Calculated properties

r2SCAN+rVV10 run on α-cristobalite SiO2(101) with 4.9 single silanols per nm², band of the Hf-O stretch of O bonded to C and Hf (mixed with the O-C stretch of CH3 bonded to O; 2 modes per cell) at the reacting site before the step O-Hf(OMe)3* → O-HfH(OMe)2* + H2C=O (earlier: Hf(OMe)4 monomer binds at O-H and loses OMe as MeOH), 1.6 nm² cell (remark: less sure, as it couples to atoms that were held) finished: share of the named motion in the band = 78 %